H2* → 2 H* on acac-precovered Ru(0001) (1.9 acac/nm²) (1.59 nm² cell, acac: acetylacetonate) was studied in rev-vdW-DF2 (remark: this method missed its lab check on clean surfaces' barriers; an adsorbed state may be short-lived), where its activation barrier relative to the adsorbed reactant equals 0.15 eV.
Within optB88-vdW//rev-vdW-DF2, BF* → B* + F* on B-precovered Mo(321) (23.4 B atoms/nm²) (simulation cell of 1.11 nm² in the surface plane) (remark: the same calculation in rev-vdW-DF2 missed its lab check on clean surfaces' barriers; the layer has a lower arrangement that the search missed) is found to have an activation barrier relative to the adsorbed reactant of 1.07 eV and a coverage-induced shift of the transition-state energy from its clean-surface value, both relative to the gas phase of 0.73 eV.